Task: estimate the GGA-PBEsol result for interstitial oxygen at the asymmetric 35.4° Σ27 grain boundary (1 -4 1)/(-11 -4 5) in face-centred cubic copper (stability rank 2 (of 91 sites, from the most stable down) by ML interatomic potential, 1.23 solute atoms per nm² of area) (remark: not checked against measurements).
Answer: segregation energy from its most stable site in bulk Cu (negative if bound) -1.37 eV